Q: What does r2SCAN meta-GGA give for PrAgZn (Imm2)?
A: The ρ(300 K) is 63.1 μΩ-cm.

Task: estimate the r2SCAN meta-GGA result for CoPdAs4 (P2/m).
Answer: ρ(300 K) 37.8 μΩ-cm